DFT-PBEsol predicts that SrAgVO4 (space group P21/m) has an a of 5.674 angstrom, a lattice parameter b of 6.155 angstrom and a lattice parameter c of 6.606 angstrom.
DFT (r2SCAN) predicts that a rhenium-on-zinc substitution (ReZn) in hexagonal zinc monoselenide (site fraction 1/24) has a cell spin magnetic moment of 0.994 μB and a maximum site-projected spin moment of 0.508 μB.
MS-B86bl gives the neutral palladium vacancy (VPd) in HfPd2Cu (space group P4/mmm, tetragonal) (pure-element reservoirs, 32-atom supercell) (remark: doubtful: it includes the strain energy of another functional's geometry) a ΔE_f of 2.6 eV.
DFT (LDA) predicts that Hf4AlC2Se (space group P-6m2) has a near-Fermi-level density of states (DOS, window half-width ≈ 0.2 eV) of 0.202 states/eV per atom.
hybrid DFT (HSE06) gives the Cu2Al (10-10) surface (space group P-3m1, trigonal) (14.2 Å thin film) a calculated bandgap of 0.0 eV.
DFT (r2SCAN) gives Heusler NbNi2Sn a near-Fermi-level density of states (DOS, window half-width ≈ 0.4 eV) of 0.614 states/eV per atom.
HISS gives the Ra2ZrO4 (100) surface (space group I4/mmm, tetragonal) (10.5 Å thin film) an E_vac − E_VBM of 4.7 eV.
DFT (r2SCAN) gives an iodine-on-tellurium substitution (ITe) (4-fold site) in Sc3Te4 (space group Pbam, orthorhombic) (site fraction 1/16) an a of 6.793 angstrom, a lattice parameter b of 14.39 angstrom, a lattice parameter c of 4.157 angstrom, an average nearest-neighbor distance at the 4-coordinate dopant site of 3.045 angstrom and a relative variation of the volume per atom of -0.080 %.